Simulation summary

α-cristobalite SiO2(101) with 4.9 single silanols per nm², reaction O-HfCl3* + iPrOH → O-HfCl2(OiPr)* + HCl (co-reactant's ligand exchange; following O-H* + HfCl4 → O-HfCl3* + HCl; the grafted Hf is bonded to one O and one OH of the surface), 1.63 nm² cell
functional: rev-vdW-DF2//r2SCAN+rVV10
remark: r2SCAN+rVV10 missed its lab check on barriers
activation barrier (from the adsorbed state): 0.89 eV
transition-state energy (relative to the separated reactants): -0.24 eV
reverse barrier (from the adsorbed products): 0.10 eV
overall barrier (largest rise from any state to a later one, desorption included): 1.11 eV

(100) silicon with a 2×1 dimer reconstruction and every dimer atom singly Cl-terminated, etch step (*Si)2(*SiCl)SnCl + HCl(g) → (*Si)(*SiCl)SnCl2 + *SiH (HCl breaking the Sn-Si back bond; Sn in place of the reacting Si atom), 1.18 nm² supercell
functional: HSE06-D3(BJ)//r2SCAN+rVV10 with a ωB97M-V cluster correction
remark: r2SCAN+rVV10 missed its lab check on barriers; a higher saddle may lie on the way; a lower path may exist
activation barrier (from the adsorbed state): 1.95 eV
transition-state energy (relative to the separated reactants): 1.78 eV
reverse barrier: 1.52 eV
overall barrier (largest rise from any state to a later one): 1.95 eV